First-principles data

theta-aluminum oxide, (001) surface, 10.9 Å thick film by PBEsol -> average nearest-neighbor distance 1.768 angstrom, film thickness measured between the outermost atomic centers 9.913 angstrom, smallest interatomic separation 1.710 angstrom
Mg2SSe (P3m1), (11-20) surface, 6.2 Å thick film by PBE -> average nearest-neighbor distance 2.451 angstrom, film thickness measured between the outermost atomic centers 4.568 angstrom, smallest interatomic separation 2.374 angstrom
pyrite-type rhodium diselenide, (001) surface, 6.1 Å thick film by PBE -> average nearest-neighbor distance 2.489 angstrom, film thickness measured between the outermost atomic centers 4.486 angstrom, smallest interatomic separation 2.475 angstrom
Mn3Pt (P63/mmc), (0001) surface, 7.9 Å film by LDA (remark: doubtful) -> average nearest-neighbor distance 2.326 angstrom, film thickness measured between the outermost atomic centers 5.962 angstrom, smallest interatomic separation 2.251 angstrom
CoCuAl (F-43m), (110) surface, 9.8 Å film by PBE (remark: doubtful: the cells may differ in a second way, such as a distortion that only some of them made, so their differences needn't come from the stated change) -> average nearest-neighbor distance 2.381 angstrom, film thickness measured between the outermost atomic centers 8.293 angstrom, smallest interatomic separation 2.227 angstrom
Cu3Ti-type Cu3Sn, (100) surface, 8.5 Å thick film by r2SCAN -> average nearest-neighbor distance 2.601 angstrom, film thickness measured between the outermost atomic centers 6.836 angstrom, smallest interatomic separation 2.552 angstrom
PtNiGe2 (Pmc2_1), (010) surface, 6.0 Å thick film by PBEsol -> average nearest-neighbor distance 2.393 angstrom, film thickness measured between the outermost atomic centers 4.513 angstrom, smallest interatomic separation 2.380 angstrom
Y2GaAlN4 (Cm), (010) surface, 5.2 Å thick film by PBEsol -> average nearest-neighbor distance 1.953 angstrom, film thickness measured between the outermost atomic centers 3.787 angstrom, smallest interatomic separation 1.813 angstrom